LaCdPO (R-3m)
functional: LDA (VWN)
calculated bandgap: 1.12 eV

InAl<sub>4</sub>As<sub>4</sub>Sb (R3m)
functional: HSE06
average volume per atom: 25.2 Å^3/atom

V<sub>6</sub>WCr (P4/mmm)
functional: r2SCAN
calculated density: 8.428 g/cc
average nearest-neighbor distance: 2.573 Å
lattice constant a: 4.220 Å
unit-cell parameter c: 5.990 Å
average nearest-neighbor distance at the 8-coordinate Cr site: 2.558 Å

Mg<sub>2</sub>RhAu<sub>3</sub>Zn<sub>10</sub> (Cm)
functional: HSE06
N(E) within ~0.4 eV of E<sub>F</sub>: 0.272 states/eV per atom

Ag<sub>2</sub>SrSnSe<sub>4</sub> (I-42m)
functional: PBEsol
N(E) within ~0.2 eV of E<sub>F</sub>: 0.048 states/eV per atom

GeSi<sub>7</sub>C<sub>2</sub> (Imm2)
functional: PBEsol
E<sub>f</sub>: 0.17 eV per atom

MnSi6 (Cmcm)
functional: PET-OMat-S (machine-learned potential)
E<sub>f</sub>: 0.22 eV per atom

In<sub>2</sub>Se (Fmm2)
functional: PBEsol
average volume per atom: 26.5 Å^3/atom

CsRbAgBi (P2<sub>1</sub>/m)
functional: TASK
remark: doubtful
effective mass of electrons: 0.62 m_0

VMo<sub>2</sub>TaSe<sub>8</sub> (P3m1)
functional: r2SCAN+rVV10
average volume per atom: 21.2 Å^3/atom

Cu<sub>2</sub>Al<sub>2</sub>SSe<sub>3</sub> (P1)
functional: r2SCAN
calculated density: 4.506 g/cc
average nearest-neighbor distance: 2.337 Å
lattice constant a: 6.698 Å
length of lattice vector b: 6.699 Å
unit-cell parameter c: 7.805 Å
average nearest-neighbor distance at the 4-coordinate Al site: 2.367 Å

Ba<sub>2</sub>TiSnO<sub>6</sub> (Fm-3m), -2.25% (001) biaxial strain, out-of-plane dimension fixed
functional: PBEsol
static dielectric constant κ: 25.9

Pb<sub>2</sub>CdSnTe<sub>4</sub> (P-1)
functional: PET-OMat-S (machine-learned potential)
average volume per atom: 33.2 Å^3/atom

Nb<sub>2</sub>CuAl<sub>3</sub> (R-3m)
functional: r2SCAN
Voigt–Reuss–Hill shear modulus: 125.3 GPa
isotropic Young's modulus in the Voigt–Reuss–Hill (VRH) scheme: 298.9 GPa
single-crystal elastic constant C11: 323.6 GPa
single-crystal elastic constant C12: 68.75 GPa
single-crystal elastic constant C13: 82.12 GPa
single-crystal elastic constant C33: 348.6 GPa

gamma-GeTe (Pnma), at 2 gigapascals
functional: r2SCAN+rVV10
d<sub>max</sub> from Ge to its first coordination shell: 2.937 Å
relative volume change: -5.742 %

HfW3Se5Te3 (P3m1)
functional: PBEsol
remark: doubtful: it includes the strain energy of another functional's geometry
E<sub>f</sub>: -0.28 eV per atom